Simulation summary

Task: estimate the GW (G0W0 from PBE) result for fluorite-type strontium fluoride.
Answer: theoretical Eg^dir 10.07 eV

Q: What does HSE06+D3(BJ) give for 2H-CuAlO2 (P63/mmc)?
A: The theoretical Eg^dir is 4.038 eV.

Q: What does mBJ give for Rb2PtCl4 (P4/mmm) (+3% uniaxial strain along [110])?
A: The theoretical Eg^dir is 2.659 eV.

Task: estimate the SCAN result for Mg2AsH (R-3m) (at 10 GPa) (remark: doubtful: the gap is so narrow that the bands may be crossed or inverted).
Answer: theoretical Eg^dir 1.277 eV